Computed values

## BeZnSTe (Cm), +0.8% biaxial strain in the (001) plane
r2SCAN results
remark: doubtful
hole mass (harmonic mean over directions): 0.344 m_e

## 33R-silicon carbide (R3m, #160)
LDA results
hole mass (harmonic mean over directions): 0.706 m_e
expt.: SiC (alpha, wurtzite, P63mc): hole mass 1 m_e (300 K)

## LaYAl₂O₆ (R32, #155)
PBE results
remark: doubtful
hole mass (harmonic mean over directions): 1.010 m_e

## MgZn5Se3Te3 (P3m1)
vdW-DF-cx results
remark: doubtful: the differences between the cells may be largely numerical noise or rounding
hole mass (harmonic mean over directions): 0.256 m_e

## MgLaAlO₄ (I4mm, #107)
PBE results
hole mass (harmonic mean over directions): 1.771 m_e

## GaVC₂ (Cm, #8), +3% biaxial strain in the (001) plane
r2SCAN results
remark: doubtful
hole mass (harmonic mean over directions): 1.307 m_e

## delafossite copper tantalum nitride (R-3m, #166), -3% uniaxial strain along [1-100], other dimensions held
r2SCAN results
hole mass (harmonic mean over directions): 0.340 m_e
energy relative to the unstrained cell: 14.61 meV/atom
uniaxial stress, positive in tension: -12.46 GPa

## PbVO3 (P4mm), +2.25% biaxial strain in the (001) plane, other dimensions held
r2SCAN results
remark: doubtful
hole mass (harmonic mean over directions): 8.106 m_e

## Mg₃CdZn₂Se₆ (P3m1, #156)
PBEsol results
hole mass (harmonic mean over directions): 0.427 m_e

## BaCa₂Sn₃O₉ (P4/mmm, #123), on the lattice of BaSr2Sn3O9
vdW-DF-cx results
hole mass (harmonic mean over directions): 1.528 m_e

## In2Al2S5O (C2), +2% uniaxial strain along [100], other dimensions held
r2SCAN results
hole mass (harmonic mean over directions): 0.632 m_e
energy relative to the unstrained cell: 3.237 meV/atom
uniaxial stress, positive in tension: 2.804 GPa

## Cs2Ge2Cl3Br3 (Cm), +2.4% biaxial strain in the (001) plane, other dimensions held
LDA results
hole mass (harmonic mean over directions): 0.065 m_e
energy relative to the unstrained cell: 5.744 meV/atom
mean in-plane stress, positive in tension: 1.291 GPa

## MgZn₃O₄ (Pm, #6), +1.5% biaxial strain in the (010) plane
PBEsol results
hole mass (harmonic mean over directions): 0.598 m_e
energy relative to the unstrained cell: 3.424 meV/atom
mean in-plane stress, positive in tension: 3.274 GPa

## potassium hexabromoselenate (K₂SeBr₆) (Fm-3m, #225)
PBE results
remark: doubtful
hole mass (harmonic mean over directions): 1.166 m_e

## SnWO₅ (Pm, #6)
RPBE results
remark: doubtful
hole mass (harmonic mean over directions): 2.165 m_e

## Sc2AlIn3N6 (C2/m), +3.38% shear strain between [100] and [010]
LDA results
hole mass (harmonic mean over directions): 0.489 m_e
energy relative to the unstrained cell: 5.530 meV/atom
shear stress: 4.701 GPa